First-principles data

1. La-Co-Al compound La₂Co₃Al₉ [#63]: PBE magnetic moment 0.00 μB/atom
2. hafnium titanium silicide HfTi₃Si₈ [#25]: PET-OMAD-S (machine-learned potential) formation energy -0.67 eV/atom